| compound | system | method | remark | result |
|---|---|---|---|---|
| the reaction Mo(NH2)I4* → Mo(NH2)I3* + I* on Mo/N-terminated β-Mo2N(001) | - | harmonic transition-state theory on RPBE//rev-vdW-DF2 | the program warned about an electronic state; close to its periodic image, so may depend on the cell's size; no saddle, as the path falls straight to the products | base-10 logarithm of the per-site reverse rate constant in s⁻¹ at 300 °C and unit coverages 3.3 |
| amorphous InGaZnO4 of low density (5.53 g/cm³) | O atom (bonded to 3 In and 1 Zn; 3.44 Å from the defect) at an O vacancy holding one H (charge -1; as H on metal; the missing O was bonded to 1 Ga and 2 Zn; nearest metals Ga at 1.8 Å, Zn at 2.1 Å, Zn at 2.6 Å, In at 2.9 Å and Ga at 3.1 Å) | r2SCAN | such values missed their lab check; a learned potential made the glass; the structure isn't a minimum in HSE06; it may ionize in a larger cell; metals trap two of the electrons, and in HSE06 such forms are almost never as stable as charge +1; includes a lasting rearrangement of the glass | ¹⁷O quadrupolar coupling constant C_Q 1.85 MHz; asymmetry ηQ of the quadrupole coupling tensor 0.84 |
| amorphous SiO2 with 4.1 OH per nm² | MoO2Cl2 adsorbed on a full inhibitor layer of bis(dimethylamino)dimethylsilane (bound by SiMe2(NMe2)2 + H* → SiC4H12N* + C2H7N; 2.1 per nm²), less one molecule per cell,, 1.45 nm² cell | transition-state theory on r²SCAN+rVV10 | not checked against measurements; a better pose may have been missed; one patch of a glass that a learned potential made; the reference layer relaxed to a lower form; the slab has a lower form; with estimated vibrations | Arrhenius activation energy of molecular desorption at 400 °C 0.70 eV; log10 of the desorption prefactor of the molecularly adsorbed species in s⁻¹ at 400 °C 17.9; decadic logarithm of the molecular desorption rate constant in s⁻¹ at 250 °C 11.1; decadic logarithm of the molecular desorption rate constant in s⁻¹ at 400 °C 12.7 |
| H-terminated Si(110) (apart from the reaction site) | band of the bend of SiH bonded to three Si (the higher in wavenumber of 2 such; 2 modes per cell) at the reacting site after the step Si2H6(g) → SiH3* + SiH3* (at two bonded surface atoms (bare Ge and bare Ge)), 1.3 nm² cell | rev-vdW-DF2 | not checked against measurements; the product may have lower forms | infrared intensity I⊥ (per cell, field perpendicular to the surface plane) 0.0 km/mol |